Formula & Space group & Functional & Remark & Highest zone-center phonon [cm-1] \\
\hline
MoNiAs & P-62m & PET-OMat-S (machine-learned potential) & without LO-TO splitting & 284 \\
Zn2WMoN4 & P-6m2, #187 & PET-OMat-S (machine-learned potential) & without LO-TO splitting & 716 \\
Zn3S2Te & Imm2, #44 & SevenNet-0 (machine-learned potential) & without LO-TO splitting & 245 \\
KScSeTe & R3m, #160 & PET-OMAD-S+D3(BJ) (machine-learned potential) & without LO-TO splitting & 271 \\
Zr2Pt3Se10 & C2/m, #12 & rVV10 & without LO-TO splitting & 247 \\
Ta4WC5 & C2/m, #12 & DFT-PBEsol & without LO-TO splitting & 678 \\
SrMgNiGa & R3m, #160 & SevenNet-l3i5 (machine-learned potential) & without LO-TO splitting & 255 \\
Mg3Y2Cu & P63/mmc, #194 & DFT-PBEsol & without LO-TO splitting & 343 \\
Sn5HgSe6 & C2/m & PET-OMat-S (machine-learned potential) & without LO-TO splitting & 131 \\
Pd2Au5Ag2 & C2/m, #12 & EAM (force field) & without LO-TO splitting & 160 \\
Mg8Ag2In & Imm2 & DFT-PBEsol & without LO-TO splitting & 284 \\
MgLa2Zn & P4/mmm, #123 & DFT-PBEsol & without LO-TO splitting & 194 \\
CuIn2Sb2 & P21/c, #14 & PET-OMAD-S (machine-learned potential) & without LO-TO splitting & 174 \\
Rh3Al4 & R-3m, #166 & MACE-MPA-0 (machine-learned potential) & without LO-TO splitting & 325 \\
cobalt phosphosulfide & P21/c, #14 & DFT-PBEsol & without LO-TO splitting & 465 \\
MgHfCuZn & F-43m & MACE-MPA-0 (machine-learned potential) & without LO-TO splitting & 255 \\